DFT results

## aluminum arsenide (AlAs), nearest-neighbor C_{As}–Si_{Al} pair, trigonal C_3v center, charge q = 0
r2SCAN results
remark: further local modes may be missing
length of the C–Si bond at the defect center in a supercell of 64 lattice sites with single-k-point sampling: 1.916 Å
total spin magnetic moment: 0 Bohr magnetons